Task: estimate the r2SCAN+rVV10 result for a loss peak (mostly the antisymmetric C-H stretch of CH3 bonded to Si) in the infrared difference spectrum (after less before, reacting groups only, field normal to the surface, 20 cm-1 line width) of the step O-SiMe3* + ZrCp(NMe2)3 → O-Zr(C5H5)(NMe2)2* + SiMe3(NMe2) (earlier: SiMe3(NMe2) binds at O-H and loses NMe2 as HNMe2) on α-cristobalite SiO2(101) with 4.9 single silanols per nm² (1.6 nm² cell) (remark: such values missed their lab check in r2SCAN+rVV10; the product may have lower forms).
Answer: harmonic wavenumber 3096 cm-1

Task: estimate the ωB97M-V/C-PCM//B3LYP-D4 result for the aluminum silicate model compound SiF3-OAl(OH)2(H2O) undergoing Si–O cleavage by OH⁻ in aqueous medium (3 extra explicit H2O, [etchant] = 1 M, associative pathway) (remark: this method missed its lab check; includes the metal's uptake of water; the metal may hold too few waters; forms with a further bridge, which can be much lower, were left out).
Answer: Gibbs energy of the reactant complex relative to the separated reactants (25 °C) -88.1 kJ/mol, Gibbs energy of the first transition state relative to the separated reactants (Si-O forms, 25 °C) -81.1 kJ/mol, Gibbs energy of the first intermediate relative to the separated reactants (adduct, 25 °C) -85.4 kJ/mol, Gibbs energy of the second transition state relative to the separated reactants (2 H transfers, 25 °C) -65.7 kJ/mol, Gibbs energy of the second intermediate relative to the separated reactants (adduct, 25 °C) -85.0 kJ/mol and Gibbs energy of the third transition state relative to the separated reactants (H transfer, 25 °C) -75.4 kJ/mol

Q: What does r2SCAN+rVV10 give for the reaction Cu* + 2 Cl* + CH3COOH(g) → Cu vacancy + CuCl(CH3COO)(g) + HCl(g) at a top Cu atom (originally bonded to 4 Cl) on CuCl2(001) (1.67 nm² cell) (remark: this method missed its lab check on which materials etch; a lower magnetic state may exist)?
A: The overall reaction energy per atom removed is 3.51 eV.

Task: estimate the r2SCAN+rVV10//rev-vdW-DF2 result for *Al(CH3)F2 → *AlF2 + *CH3 on the Al-terminated (100) facet of NiAl (remark: the same calculation in rev-vdW-DF2 missed its lab check).
Answer: activation barrier from the adsorbed reactant 0.67 eV and energy of the transition state relative to the gas-phase reactant -2.23 eV

Q: What does TASK on r2SCAN geometries give for AlN (P63mc) at a doping level of 1.3×10²¹ cm⁻³ (2.78% substitution of N by O) (periodic dopants in charge state q = 0, undoped lattice parameters from r2SCAN, w/o SOC) (remark: the same calculation in HSE06 missed its lab check)?
A: The calculated change in the band gap on doping (between the host-like band edges) is -0.263 eV.

Q: What does r2SCAN ΔSCF on r2SCAN+rVV10 geometries give for a surface Co atom (bonded to 9 Co, and to C of the adsorbate; 0.1 Å above the adsorbate-free surface's top heavy atom; one of 3 alike) beside the adsorbed product of the step GaMe3 → GaMe2* + Me* on clean (0001) surface of cobalt (adsorbed at a surface density of 1.19 × 10¹⁴ per cm²) (remark: its lab check passed, but had no case like this; the product may have lower forms; about the mean of a spin-split line)?
A: The core-level Co 2p3/2 binding-energy shift (relative to the substrate's own line) is -0.06 eV, the initial-state part of the Co 2p3/2 shift (relative to the substrate's own line) is -0.11 eV and the final-state (screening) part of the Co 2p3/2 shift (relative to the substrate's own line) is 0.05 eV.

Task: estimate the HSE06 result for a near-interface V_Ga for Si3N4 on polar-face Al0.25Ga0.75N (distance into Al0.25Ga0.75N from interface 1 of 5.8 Å, interface 1 being the metal-polar (0001) face of Al0.25Ga0.75N against Si3N4, neighbours 4 N) (remark: one site in one model; this method missed its lab check).
Answer: isotropic N-14 hyperfine coupling of the atom with the most spin (charge state 0) 12.2 MHz

Q: What does CCSD(T)//ωB97X-D3(BJ) give for gaseous WCl4(OH) (name: tetrachloro(hydroxo)tungsten) (remark: not checked against measurements)?
A: The vertical ionization energy is 8.61 eV, the adiabatic ionization energy is 8.36 eV, the vertical electron affinity is 2.89 eV, the adiabatic electron affinity is 3.21 eV and the anion vertical detachment energy is 3.45 eV.